Calculated properties

1. Ta3Mo2Rh in P4/mmm, #123: SOGGA DOS near EF (about ±0.4 eV) 0.647 states/eV per atom
2. Fe2Ge, (10-10)-cut slab, thickness ≈ 11 Å: GGA-PBEsol unit-cell parameter a 2.871 Å, b 6.582 Å, mean nearest-neighbour distance 2.401 Å, distance between the outermost atomic planes 9.943 Å
3. KCNSe(010) slab in Pbcm, #57, slab thickness = 16.7 Å: GGA-PBEsol valence band maximum below the vacuum level 5.6 eV
4. MgRh3Zn2O8 in R-3m, neutral O vacancy (next to 3 Rh and 1 Zn), 28-atom cell, from the pure elements: GGA-PBEsol E_f 3.0 eV
5. Al2PAs in P-6m2, #187, S(As) defect, sublattice concentration 1/9: PET-OMat-S (machine-learned potential) substitution energy -1.3 eV
6. Sc5PS4 in Immm, #71: r²SCAN unit-cell parameter a 3.702 Å, b 5.230 Å, lattice constant c 18.50 Å, mass per unit volume 3.560 g/cm³, mean nearest-neighbour distance 2.603 Å, minimum nearest-neighbour distance 2.587 Å
7. HfZrTi6Mn4 in I4/mmm: LDA (remark: doubtful: it includes the strain energy of another functional's geometry) excess enthalpy over a mechanical mixture of P4/mmm ZrTi3Mn2 and P4/mmm HfTi3Mn2 -0.207 meV atom⁻¹
8. Ti3NbN4 in Pm-3m: HISS DOS near EF (about ±0.4 eV) 0.336 states/eV per atom
9. gadolinium titanate in Fd-3m, #227, Eu(Gd) defect, sublattice concentration 1/8: GGA-PBEsol net magnetic moment of the simulation cell (spin only) 55 μB, largest local magnetic moment (spin contribution) 6.828 μB
10. ScTiIr(100) slab in Pnma, #62, slab thickness = 9.7 Å: LDA (remark: doubtful: it includes the strain energy of another functional's geometry) surface energy σ 2.3 J m-2
11. rock-salt zirconium nitride(001) slab, slab thickness = 6.8 Å: r²SCAN (remark: doubtful) electron work function 2.1 eV [experimental value: ZrN (Fm-3m): work function 3.9 eV]
12. Mg4ZrNb3N8 in R-3m, neutral Zr-on-Mg antisite (site 1 of 2), 32-atom cell: GGA-PBEsol DOS near EF (about ±0.4 eV) 0.317 states/eV per atom
13. Mg2Cd2Zn4AsTe7 in Cm, #8, well-separated dopants: r2SCAN+D3(BJ) (remark: doubtful: it includes the strain energy of another functional's geometry) binding energy Eb of the defect pair (negative for attraction) -0.037 eV
14. Cr3Rh4 in I4/mmm, (100) surface, 6.6 Å film: r2SCAN+rVV10 (remark: doubtful: it includes the strain energy of another functional's geometry) surface energy σ 2.5 J m-2
15. Ti2VN3(010) slab in P2_1/m, #11, slab thickness = 7.4 Å: optB88-vdW electron work function 3.4 eV
16. LaNiO6I(11-20) slab in P312, #149, slab thickness = 7.8 Å: GGA-PBEsol magnetization M 0.1 μB/atom
17. MgCd4O5(110) slab in I4/mmm, #139, slab thickness = 4.6 Å: HISS calculated smallest direct gap 2.870 eV
18. NbNiAl2(110) slab in P4/mmm, #123, slab thickness = 4.0 Å: r²SCAN (remark: doubtful) DOS near EF (about ±0.2 eV) 0.443 states/eV per atom
19. Ti6PdSb2 in P31m, #157, Va(Ti)^{×} defect (13-fold site), 27-atom cell, chemical potentials of the pure elements: r2SCAN-L (remark: doubtful: it includes the strain energy of another functional's geometry) E_f 2.0 eV
20. SrLaAgSeTe2 in Cmcm, #63, Cl(Se) defect, sublattice concentration 1/6: r²SCAN unit-cell parameter a 4.483 Å, b 14.76 Å, lattice constant c 11.25 Å, ⟨d⟩ from the doped site to its 6 NNs 3.172 Å, relative change in mean atomic volume -0.123 %
21. gallium selenide in C2/m, #12, 2D sheet, 2-layer stack: r2SCAN+D3(BJ) mean nearest-neighbour distance 2.437 Å, distance between the outermost atomic planes 12.34 Å, average interlayer distance d 7.120 Å
22. Li2CoSnS4 in Pc, #7, Ni(Li) defect (site 2 of 2), sublattice concentration 1/8: HSE substitution energy 1.6 eV
23. TaW6, (10-10) film, about 10 Å thick ({541} on the underlying cubic axes): r²SCAN DOS near EF (about ±0.2 eV) 0.637 states/eV per atom
24. V2WMoTe8 in Pmm2, #25: PBEsol+DMFT largest lasting magnetic moment of any d shell in the paramagnetic regime 0.736 μB, largest instantaneous d-electron local moment 2.033 μB